{"compound": "Sn7Ge7Si2", "space_group": "P3m1", "system": "neutral Ge vacancy (site 1 of 7), 48-atom cell", "method": "r2SCAN meta-GGA", "mean outward shift of the defect site's first shell of neighbours [Å]": -0.481, "largest shift of a host atom [Å]": 1.973}
{"compound": "ilmenite-type ZnSnO3", "space_group": "R-3", "system": "Se substituting for Sn, 1 in 8", "method": "DFT (PBEsol)", "remark": "doubtful: this method may have relaxed the cell to another structure than the given one", "substitution energy [eV]": 3.75}
{"compound": "Al3B2As5", "space_group": "Cm", "system": "Ge substituting for As (next to 2 Al and 2 B), 1 in 25", "method": "rSCAN", "remark": "doubtful: it includes the strain energy of another functional's geometry", "substitution energy [eV]": 1.40}
{"compound": "Sc₃HfCu₂", "space_group": "P4/mmm", "method": "PET-OMat-S (machine-learned potential)", "bulk modulus [GPa]": 82}
{"compound": "ordered Si₀.₅Ge₀.₃₁₂₅Sn₀.₁₈₇₅", "space_group": "P1", "system": "neutral Si vacancy (site 3 of 8), simulation box of 32 atoms", "method": "DFT (PBEsol)", "density of states within about 0.4 eV of the Fermi level [states/eV per atom]": 0.187}
{"compound": "YRhGe(110) surface", "space_group": "Pnma", "system": "7.2 Å thick film", "method": "HSE06 hybrid DFT", "density of states within about 0.2 eV of the Fermi level [states/eV per atom]": 0.392}
{"compound": "AuAg₄Zn₄", "space_group": "I4/mmm", "method": "DFT (PBEsol)", "energy of formation [eV per atom]": -0.09}
{"compound": "NaReO4", "space_group": "I41/a", "system": "(001) surface, 8.7 Å film", "method": "MACE-MPA-0 (machine-learned potential)", "surface energy [J/m²]": 0.25}
{"compound": "NaSr₂LaS₄", "space_group": "P2/m", "system": "neutral S vacancy (next to 2 La, 1 Na and 3 Sr), simulation box of 32 atoms", "method": "r²SCAN+D4", "remark": "doubtful", "net spin moment of the cell [μB]": 0.115, "largest spin moment on one atom [μB]": 0.020}
{"compound": "WFeIr₆", "space_group": "P4/mmm", "method": "PBEsol+DMFT", "largest lasting moment of a d shell in the paramagnet [μB]": 2.354, "largest instantaneous moment of a d shell [μB]": 2.666}
{"compound": "TeSO₄", "space_group": "Ima2", "method": "DFT (PBEsol)", "median energy of the optical transitions [eV]": 6.310}
{"compound": "V₂CrGaO₆", "space_group": "R3", "system": "Mn incorporated on the vanadium sublattice (site 1 of 2), 1-in-8 replacement", "method": "DFT (PBEsol)", "substitution energy [eV]": 1.41}
{"compound": "Cu₂GeSSe₂(100) surface", "space_group": "Imm2", "system": "11.7 Å thick film", "method": "BLYP", "work function [eV]": 4.92}
{"compound": "CaMgIn(100) surface", "space_group": "P4/nmm", "system": "17.8 Å thick film", "method": "r2SCAN meta-GGA", "remark": "doubtful", "density of states within about 0.2 eV of the Fermi level [states/eV per atom]": 0.496}
{"compound": "AgAl(100) surface", "space_group": "P4/mmm", "system": "10.0 Å thick film", "method": "HSE06 hybrid DFT", "theoretical band gap [eV]": 0.00}
{"compound": "SrCa₂Mg₂Ga₂(112̄0) surface", "space_group": "R3̄m", "system": "7.3 Å thick film", "method": "DFT (PBEsol)", "work function [eV]": 3.24}